Computed values

[HSE06 (on a learned potential's structures, which DFT didn't relax again where its forces were small, with any size correction from that potential's own relaxations, and in HSE06's lattice)] BaCoO2 in P3_121: migration barrier for interstitial Cu along the easiest path, by HSE06 = 0.43 eV
[a search for hops corrected in HSE06 (with a learned potential, which alone relaxed some or all structures)] C3A (Ca3Al2O6) in I4/mmm: migration barrier for interstitial Cu along the easiest path, by HSE06 = 0.605 eV
[a search for hops corrected in HSE06 (with a learned potential, which alone relaxed some or all structures)] cubic barium tin oxide in Pm-3m, ion: Cu, by: interstitial, directions: 1: migration barrier for interstitial Cu along the easiest path, by HSE06 = 1.613 eV
[HSE06 (on a learned potential's structures, which DFT didn't relax again where its forces were small, with any size correction from that potential's own relaxations, and in HSE06's lattice)] gadolinium scandium oxide (GdScO3) in Pnma: migration barrier for interstitial Cu along the easiest path, by HSE06 = 0.398 eV
[a search for hops corrected in HSE06 (with a learned potential, which alone relaxed some or all structures)] Ca3MgGe2O8 in P2_1/c: migration barrier for interstitial Cu along the easiest path, by HSE06 = 0.349 eV
[HSE06 (on a learned potential's structures, which DFT didn't relax again where its forces were small, with any size correction from that potential's own relaxations, and in HSE06's lattice)] Ni2SiO4 in Pnma: migration barrier for interstitial Cu along the easiest path, by HSE06 = 0.958 eV
[HSE06 (on a learned potential's structures, which DFT didn't relax again where its forces were small, with any size correction from that potential's own relaxations, and in HSE06's lattice)] NaFeO2 in P41212: migration barrier for interstitial Cu along the easiest path, by HSE06 = 0.148 eV
[HSE06 (on a learned potential's structures, which DFT didn't relax again where its forces were small, with any size correction from that potential's own relaxations, and in HSE06's lattice)] trirutile cobalt(II) tantalate: migration barrier for interstitial Cu along the easiest path, by HSE06 = 0.656 eV
[HSE06 (on a learned potential's structures, which DFT didn't relax again where its forces were small, with any size correction from that potential's own relaxations, and in HSE06's lattice)] spinel zinc manganese oxide (remark: here with no correction for the supercell's size): migration barrier for interstitial Cu along the easiest path, by HSE06 = 0.267 eV
[HSE06 (on a learned potential's structures, which DFT didn't relax again where its forces were small, with any size correction from that potential's own relaxations, and in HSE06's lattice)] monocalcium gallate (CaGa2O4) in Fd-3m: migration barrier for interstitial Cu along the easiest path, by HSE06 = 0.462 eV
[a search for hops corrected in HSE06 (with a learned potential, which alone relaxed some or all structures)] YScO3 in Pnma, ion: Cu, by: interstitial, directions: 1: migration barrier for interstitial Cu along the easiest path, by HSE06 = 0.382 eV
[HSE06 (on a learned potential's structures, which DFT didn't relax again where its forces were small, with any size correction from that potential's own relaxations, and in HSE06's lattice)] lanthanum orthovanadate (LaVO4) in I4_1/a: migration barrier for interstitial Cu along the easiest path, by HSE06 = 0.979 eV